compound	space group	case	functional	remark	result
CH3OH* → CH3O* + H* on Ru(0001) at a p-cymene precoverage of 0.6 nm⁻²	-	1.59 nm² cell, cymene: p-cymene	r²SCAN+rVV10//rev-vdW-DF2	the same calculation in rev-vdW-DF2 missed its lab check on clean surfaces' barriers; any barrier to entering the layer is left out	energy of the transition state relative to the gas-phase reactant -0.11 eV
H abstraction from adsorbed BH2OC(CF3)(CHC(CF3)(O)), giving BHOC(CF3)(CHC(CF3)(O))* + H*, on Cu(111)	-	-	rev-vdW-DF2	-	zero-point correction to the forward barrier -0.16 eV
gaseous MoSF4	-	name: tetrafluorosulfidomolybdenum	G0W0@ωB97X-D3(BJ)//ωB97X-D3(BJ)	not checked against measurements	binding energy of occupied level 7 (counted from the highest, with levels of like energy grouped) 16.9 eV; binding energy of occupied level 8 (counted from the highest, with levels of like energy grouped) 17.3 eV; binding energy of occupied level 9 (counted from the highest, with levels of like energy grouped) 17.5 eV; binding energy of occupied level 10 (counted from the highest, with levels of like energy grouped) 18.1 eV; binding energy of occupied level 11 (counted from the highest, with levels of like energy grouped) 22.5 eV; binding energy of occupied level 12 (counted from the highest, with levels of like energy grouped) 36.0 eV
O diffusion along the coincidence interface of Ru(0001) with O-terminated α-quartz SiO2(0001)	-	matched at 13:4 surface cells, rotated by 13.9°, SiO2 strained by -0.9% and -0.9%	r²SCAN	this method missed its lab check; an idealized interface; some host atoms leave their sites in the lowest form	energy of the interstitial O above the most stable state of O there 0.00 eV
amorphous In-Zn oxide (In:Zn = 2:1)	-	In atom (bonded to 5 O; to 6 O without the defect; 3.89 Å from the defect) at interstitial H (charge +1; as a hydroxyl; nearest metals Zn at 2.5 Å, In at 2.6 Å, In at 2.6 Å, Zn at 2.7 Å and In at 2.8 Å)	HSE06 on r²SCAN geometries	such values missed their lab check, which had only other elements; a learned potential made the glass	quadrupole coupling C_Q of ¹¹⁵In 174 MHz
HfF4(-111) surface	-	reaction Hf(C2H5)4* → Hf vacancy + Hf(C2H5)4(g) at a top Hf atom (originally bonded to 6 F), 1.78 nm² cell	r²SCAN+rVV10	not checked against measurements	desorption energy of the etch product 2.07 eV
Ga-Zn-O in the amorphous phase (Ga:Zn at. ratio 1:2)	-	Zn atom (neighbours O at 1.89, 1.92, 1.98 and 2.06 Å; nearest metal Zn at 3.00 Å; 2.43 Å from the defect) at interstitial H (charge +1; as a hydroxyl; nearest metals Ga at 2.3 Å, Zn at 2.4 Å, Ga at 2.4 Å, Ga at 2.6 Å and Zn at 2.7 Å)	LAK ΔSCF on r²SCAN geometries	not checked against measurements; a learned potential made the glass; without the cell's charged background, about 0.2 eV higher per unit of positive charge	core-level Zn 2p binding-energy shift (relative to its element's mean in the defect-free film) 0.08 eV
β-Si3N4(0001) with 6.0 NH2 and 6.0 NH per nm²	-	band of the rock of NH2 bonded to N (mixed with the bend of NH bonded to Mo and N; wag of NH2 bonded to two Si; one mode per cell) at the reacting site after the step N-MoF5* + N2H4 → N-MoF4(NHNH2)* + HF (earlier: MoF6 binds at N-H and loses F as HF; one surface proton had also moved), 1.5 nm² cell	GGA-PBEsol	not checked against measurements; the product may have lower forms	infrared intensity (per cell, field normal to the surface) 7.6 km/mol
fluorinated HfO2(-111) (monoclinic, rearranged, with F) + 1.5 adsorbed HF per nm²	-	1.31 nm² cell	r²SCAN+rVV10	a rebuilt layer, which a real surface needn't reach	number of broken back bonds in the cell 5
cubic Al	Fm-3m	Li impurity	optB86b-vdW on r²SCAN geometries	the same calculation in r2SCAN missed its lab check on differences between solutes	equilibrium activation energy of diffusion by vacancies, from its most stable site 1.18 eV
solid Fe(C7H3N2)(C5H5) (C7H3N2 has SMILES N#CC1=CC=CC1=C=[N-])	-	molecular crystal, space group P21/m, 2 formula units per primitive cell	rev-vdW-DF2	this method missed its lab check on differences between like compounds	change in zero-point energy on sublimation -3.8 kJ/mol
ZrHfO4	Cmmm	Pd at an interstitial site	DD-RSH-CAM	a lower state may be missing; this method missed its lab check on levels	zero phonon line (electron capture at charge +2) 3.30 eV; relaxation energy (electron capture at charge +2) 1.61 eV; emission peak if radiative (electron capture at charge +2) 1.69 eV; emission width at 300 K (electron capture at charge +2) 0.85 eV
tetragonal rutile SnO2	-	Cr on the Sn site, net spin 2 μB at charge 0 and 3 μB at charge -1	r²SCAN	such values missed their lab check	relaxation energy (charge 0, from the geometry of charge -1) 0.72 eV; Huang Rhys factor (charge 0, from the geometry of charge -1) 11; effective phonon energy (charge 0, along the 0/-1 configuration coordinate) 62 meV; relaxation energy (charge -1, from the geometry of charge 0) 0.75 eV; Huang Rhys factor (charge -1, from the geometry of charge 0) 11; effective phonon energy (charge -1, along the 0/-1 configuration coordinate) 63 meV
a-MgAl2O4	-	reaction Al-O + HF → Al-F + H-O of one molecule with one Al-O bond, at one 1.76 Å bond picked for a low transition state, with the attacked Al bonded to 4 O, and the leaving O to 2 Al and 1 Mg at angles of 109° and 151° to the bond	transition-state theory on r²SCAN+rVV10	not checked against measurements; a learned potential made the glass; other bonds change too; the search is unsure in glasses with a metal; rough, as the saddle's unstable mode wasn't resolved; the attacked bond doesn't fully break; a higher saddle may lie on the way; no tunnelling or back reaction	log10 of the rate per bond in s⁻¹ (in equilibrium with the gas at 1 bar, 400 °C) 8.7; log10 of the rate per bond in s⁻¹ (in equilibrium with the gas at 1 bar, 900 °C) 7.2
interstitial O near the interface of Al2O3 on cation-terminated In0.5Ga0.5As(001)	-	5.8 Å into the amorphous Al2O3 from interface 1, the upper cation-terminated (001) face of In0.5Ga0.5As against Al2O3, bonded to 2 Al + 1 O at charge 0, bonded to 3 Al at charge -2	HSE	one site in one model; one charge is only metastable; includes a wider rearrangement of the stack; not converged with the cell's size; this method missed its lab check	transition level above valence band of In0.5Ga0.5As (0/-2) -0.86 eV; transition level below conduction band of In0.5Ga0.5As (0/-2) 1.38 eV; transition level above valence band of amorphous Al2O3 (0/-2) 1.25 eV; transition level below conduction band of amorphous Al2O3 (0/-2) 4.19 eV
thermal ALD of Rh on Rh(111) from [RhCl(CO)2]2, then chd	-	doses: 10 Pa for 2 s then 100 Pa for 10 s, with 5 s purges, chd: 1,3-cyclohexadiene	a mean-field microkinetic model on optB88-vdW//rev-vdW-DF2 (worse than guessing on published processes)	this model missed its lab check; the model has no sink for the precursor's carbon, so any that stays limits growth; no growth of Rh, with solid C favoured; that may be false, as this functional puts deposition too far uphill; a gap in growth may be false, as a full layer can jam in the model	net Rh growth per cycle (300 °C) 0.11 atoms/nm²